## amorphous Al75Sr25 oxide
r2SCAN+rVV10 results
remark: a learned potential made the glass
electronic contribution to the dielectric constant: 2.77
εs: 9.33

## amorphous Hf-Sc-O (cation ratio Hf:Sc = 78:22)
r2SCAN+rVV10 results
remark: a learned potential made the glass
electronic contribution to the dielectric constant: 4.36
εs: 20.1